DFT results

r²SCAN+rVV10 run on bare Mo(110) slab, surface Mo atom (bonded to 10 Mo, and to W and 2 Cl of the adsorbate; 0.1 Å above the adsorbate-free surface's top heavy atom) beside intact adsorbed WOCl4, coverage 0.89 per nm² (remark: partly dissociated, with a bond stretched by over 18%; at best metastable, as a reacted form is lower) finished: shortest bond length Mo-Mo = 2.68 Å, longest bond length Mo-Mo = 3.39 Å, bond length Mo-W (to the adsorbate) = 2.62 Å, shortest bond length Mo-Cl (to the adsorbate) = 2.71 Å, longest bond length Mo-Cl (to the adsorbate) = 2.72 Å